DFT results

| Formula | Symmetry | Functional | Result |
|---|---|---|---|
| BaTiN2 | P4/nmm | r2SCAN meta-GGA | total magnetic moment per atom 0.00 μ_B/atom |
| gallium lead telluride (Ga2PbTe) | I-42d, no. 122 | r2SCAN+rVV10 | enthalpy of formation -0.06 eV/atom |